Computed values

BiLuO₃ (space group I4/mcm, #140) was studied in MACE-MPA-0 (machine-learned potential), where its frequency of the lowest Γ-point optical mode (negative values denote imaginary frequencies) equals -307.6 1/cm.
Within DFT-LDA, a sheet of GeSSe (+1.5% biaxial strain in its plane) is found to have a frequency of the lowest Γ-point optical mode (negative values denote imaginary frequencies) of 136.1 1/cm.